Simulation summary

Calculations on W on Hf's site next to interstitial H in monoclinic HfO2 (space group P21/c) (charge +1, spin 1, about C1 symmetry, nucleus: Hf with 7 O at 2.04 to 2.25 Å, 3.36 Å from the atom with the most spin, the higher in isotropic coupling's size of 2 such) with DD-PBE0 on HSE06 geometries (remark: hardly checked against measurements for such a metal; the isotropic part lacks core polarization) yield an isotropic ¹⁷⁷Hf hyperfine coupling a of 9.66 MHz and an axial ¹⁷⁷Hf hyperfine coupling b (A∥ = a + 2b) of 0.34 MHz.